Calculated properties

According to r2SCAN+rVV10, one Ir atom on free-standing monolayer h-BN with a 21.8° tilt boundary of pentagons and heptagons, with B-B bonds (where it lands from below) (remark: this method missed its lab check) has a vertical displacement from the sheet midplane, upward positive of -2.06 Å.
According to r2SCAN+rVV10, Ta adatom on free-standing single-layer hexagonal BN with an SW defect (relaxed adsorption configuration, approached from below) (remark: this method missed its lab check; the atom heals the defect) has a vertical displacement from the sheet midplane, upward positive of -1.75 Å.
At the r2SCAN+rVV10 level, one iron atom on an unsupported 1H-MoS2 monolayer with two neighbouring sulfur vacancies on the upper side (adsorption from the upper side, relaxed) (remark: this method missed its lab check) shows a vertical displacement from the sheet midplane, upward positive of 1.82 Å.
According to rev-vdW-DF2, one Sn atom on free-standing monolayer 1H-NbS2 with one S vacancy in the upper face (where it lands from above) (remark: the same calculation in r2SCAN+rVV10 missed its lab check) has a vertical displacement from the sheet midplane, upward positive of 2.60 Å.
According to r2SCAN+rVV10, Ti adatom on a free-standing InSe monolayer containing a single top-layer Se vacancy (relaxed adsorption configuration, approached from below) (remark: this method missed its lab check) has a vertical displacement from the sheet midplane, upward positive of -3.15 Å.
At the r2SCAN+rVV10 level, Co single atom + 21.8° 5/7 tilt GB (B-B bonds) in free-standing h-BN monolayer (relaxed adsorption configuration, approached from below) (remark: this method missed its lab check) shows a vertical displacement from the sheet midplane, upward positive of -1.74 Å.
According to r2SCAN+rVV10, Pt adatom on a free-standing GaSe monolayer containing a single top-layer Se vacancy (adsorption from the upper side, relaxed) (remark: this method missed its lab check) has a vertical displacement from the sheet midplane, upward positive of 2.43 Å.
According to r2SCAN+rVV10, one Ta atom on free-standing monolayer 1H-MoS2 with O in place of one S of the upper face (where it lands from above) (remark: this method missed its lab check) has a vertical displacement from the sheet midplane, upward positive of 2.11 Å.
At the r2SCAN+rVV10 level, one Mn atom on free-standing monolayer 1H-WSe2 with O in place of one Se of the upper face (at the transition state for passing through) shows a vertical displacement from the sheet midplane, upward positive of -0.05 Å, a QTAIM charge of Mn of 0.65 e, a Hirshfeld atomic spin moment, Mn of 2.43 μB, a net magnetic moment (spin) of 3 μB, a closest Mn–O distance of 2.15 Å and a closest Mn–W distance of 2.28 Å.
At the r2SCAN+rVV10 level, single Ta atom on suspended single-layer 1T-PtSe2 with one V_Se in the top face (TS for passing through the sheet) shows a vertical displacement from the sheet midplane, upward positive of -2.03 Å, a QTAIM charge of Ta of 1.41 e, a Hirshfeld atomic spin moment, Ta of 0.91 μB, a net magnetic moment (spin) of 3 μB, a closest Ta–Se distance of 2.38 Å and a closest Ta–Pt distance of 2.84 Å.
According to r2SCAN+rVV10, single Rh atom on suspended single-layer 1T-TiS2 with one V_S in the top face (TS for passing through the sheet) has a vertical displacement from the sheet midplane, upward positive of -0.04 Å, a QTAIM charge of Rh of -0.22 e, a closest Rh–Ti distance of 2.36 Å, a closest Rh–S distance of 2.42 Å and a ΔE_def(sheet) of 0.67 eV.
According to r2SCAN+rVV10, Mn adatom on free-standing 1H-MoSe2 monolayer with a MoSe_3 vacancy cut from the upper face, one Mo removed with three of its Se neighbours (TS for passing through the sheet) (remark: the top is a crossing of two electronic states) has a vertical displacement from the sheet midplane, upward positive of -0.47 Å, a QTAIM charge of Mn of 0.79 e, a closest Mn–Se distance of 2.37 Å, a closest Mn–Mo distance of 2.87 Å and a ΔE_def(sheet) of 1.11 eV.
At the r2SCAN+rVV10 level, single Ga atom on suspended single-layer 1T-SnS2 with one V_S in the top face (relaxed adsorption configuration, approached from below) (remark: this method missed its lab check) shows a vertical displacement from the sheet midplane, upward positive of -3.42 Å.
According to r2SCAN+rVV10, single Ga atom on suspended single-layer 1T-PtSe2 with one V_Se in the top face (relaxed adsorption configuration, approached from below) (remark: this method missed its lab check) has a vertical displacement from the sheet midplane, upward positive of -2.87 Å.
At the r2SCAN+rVV10 level, Cu adatom on a free-standing GaS monolayer containing a single top-layer S vacancy (adsorption from the upper side, relaxed) (remark: this method missed its lab check) shows a vertical displacement from the sheet midplane, upward positive of 2.33 Å.
According to r2SCAN+rVV10, Fe adatom on a free-standing GaSe monolayer containing a single top-layer Se vacancy (at the preferred binding site) has a vertical displacement from the sheet midplane, upward positive of 0.19 Å, a QTAIM charge of Fe of 0.00 e, a Hirshfeld atomic spin moment, Fe of 1.96 μB, a net magnetic moment (spin) of 2 μB and a closest Fe–Ga distance of 2.32 Å.
At the r2SCAN+rVV10 level, free-standing monolayer 1T-PtSe2 with one Pt vacancy and one adsorbed Ni atom (TS for passing through the sheet) shows a vertical displacement from the sheet midplane, upward positive of -1.21 Å, a QTAIM charge of Ni of 0.48 e, a Hirshfeld atomic spin moment, Ni of 0.94 μB, a net magnetic moment (spin) of 0 μB, a closest Ni–Se distance of 2.21 Å and a closest Ni–Pt distance of 2.69 Å.
At the r2SCAN+rVV10 level, one molybdenum atom on an unsupported 1H-WS2 monolayer with two neighbouring sulfur vacancies on the upper side (adsorption from the upper side, relaxed) (remark: this method missed its lab check) shows a vertical displacement from the sheet midplane, upward positive of 1.92 Å.
At the r2SCAN+rVV10 level, single Al atom on Se-deficient freestanding monolayer 1H-MoSe2, one Se atom removed from the top surface (TS for passing through the sheet) shows a vertical displacement from the sheet midplane, upward positive of 0.11 Å, a QTAIM charge of Al of 2.07 e, a Hirshfeld atomic spin moment, Al of 0.00 μB, a net magnetic moment (spin) of 1 μB, a closest Al–Se distance of 2.33 Å and a closest Al–Mo distance of 2.46 Å.
At the r2SCAN+rVV10 level, one Li atom on free-standing monolayer 1H-WSe2 with one W vacancy (at its deepest site) shows a vertical displacement from the sheet midplane, upward positive of 0.00 Å, a QTAIM charge of Li of 0.88 e, a Hirshfeld atomic spin moment, Li of 0.01 μB, a net magnetic moment (spin) of 1 μB and a closest Li–Se distance of 2.60 Å.
At the r2SCAN+rVV10 level, free-standing monolayer 1T-PtSe2 with one Pt vacancy and one adsorbed In atom (adsorption from the upper side, relaxed) (remark: this method missed its lab check) shows a vertical displacement from the sheet midplane, upward positive of 3.28 Å.
According to r2SCAN+rVV10, Li adatom on free-standing 1H-MoSe2 monolayer with a MoSe_3 vacancy cut from the upper face, one Mo removed with three of its Se neighbours (adsorption from the upper side, relaxed) (remark: this method missed its lab check) has a vertical displacement from the sheet midplane, upward positive of 0.74 Å.
According to r2SCAN+rVV10, single Cu atom on S-deficient freestanding monolayer 1H-WS2, one S atom removed from the top surface (adsorption from the upper side, relaxed) (remark: this method missed its lab check) has a vertical displacement from the sheet midplane, upward positive of 1.81 Å.
According to r2SCAN+rVV10, Al adatom on free-standing 1H-WS2 monolayer with a WS_3 vacancy cut from the upper face, one W removed with three of its S neighbours (TS for passing through the sheet) has a vertical displacement from the sheet midplane, upward positive of -2.06 Å, a QTAIM charge of Al of 1.16 e, a Hirshfeld atomic spin moment, Al of 0.43 μB, a net magnetic moment (spin) of 1 μB, a closest Al–S distance of 2.31 Å and a closest Al–W distance of 2.95 Å.
At the r2SCAN+rVV10 level, Sc adatom on a free-standing GaS monolayer containing a single top-layer S vacancy (at the preferred binding site) shows a vertical displacement from the sheet midplane, upward positive of -1.55 Å, a QTAIM charge of Sc of 1.70 e, a Hirshfeld atomic spin moment, Sc of 0.21 μB, a net magnetic moment (spin) of 1 μB, a closest Sc–S distance of 2.41 Å and a closest Sc–Ga distance of 2.72 Å.
At the r2SCAN+rVV10 level, one Fe atom on free-standing monolayer h-BN with a single N vacancy (where it lands from above) (remark: this method missed its lab check) shows a vertical displacement from the sheet midplane, upward positive of 1.39 Å.
According to r2SCAN+rVV10, single W atom on suspended single-layer 1T-TiS2 with one V_S in the top face (TS for passing through the sheet) (remark: a lower path may be missing; the highest hop lies on one face, not in the crossing) has a vertical displacement from the sheet midplane, upward positive of 1.91 Å, a QTAIM charge of W of 0.42 e, a Hirshfeld atomic spin moment, W of 0.99 μB, a net magnetic moment (spin) of 1.07 μB, a closest W–S distance of 2.35 Å and a closest W–Ti distance of 2.35 Å.
According to r2SCAN+rVV10, single Ca atom on freestanding monolayer 1H-MoS2 with an O_S substitutional defect in the upper face (relaxed adsorption configuration, approached from below) (remark: this method missed its lab check) has a vertical displacement from the sheet midplane, upward positive of -3.37 Å.
At the rev-vdW-DF2 level, single Nb atom on S-deficient freestanding monolayer 1H-TaS2, one S atom removed from the top surface (TS for passing through the sheet) shows a vertical displacement from the sheet midplane, upward positive of 0.47 Å, a QTAIM charge of Nb of 0.92 e, a Hirshfeld atomic spin moment, Nb of 0.00 μB, a net magnetic moment (spin) of 0 μB, a closest Nb–S distance of 2.39 Å and a closest Nb–Ta distance of 2.67 Å.
According to r2SCAN+rVV10, one Cu atom on free-standing monolayer 1H-WSe2 with one W vacancy (where it lands from above) (remark: this method missed its lab check) has a vertical displacement from the sheet midplane, upward positive of 0.24 Å.
At the r2SCAN+rVV10 level, one gold atom on an unsupported 1H-WS2 monolayer with two neighbouring sulfur vacancies on the upper side (TS for passing through the sheet) shows a vertical displacement from the sheet midplane, upward positive of -0.25 Å, a QTAIM charge of Au of -0.47 e, a Hirshfeld atomic spin moment, Au of 0.06 μB, a net magnetic moment (spin) of 1 μB, a closest Au–S distance of 2.38 Å and a closest Au–W distance of 2.42 Å.
At the r2SCAN+rVV10 level, single Co atom on S-deficient freestanding monolayer 1H-WS2, one S atom removed from the top surface (adsorption from the upper side, relaxed) (remark: this method missed its lab check) shows a vertical displacement from the sheet midplane, upward positive of 1.76 Å.